Calculated properties

At the MACE-MPA-0 (machine-learned potential) level, Sc2AlO in P63/mmc shows an elastic modulus C44 of 82.14 GPa, an isotropic Poisson ratio (VRH) of 0.242, a longitudinal wave speed cL in a polycrystal of 7.573 km/s, a transverse elastic wave velocity in the polycrystal of 4.418 km/s and a Debye temperature from elastic constants of 582.2 K.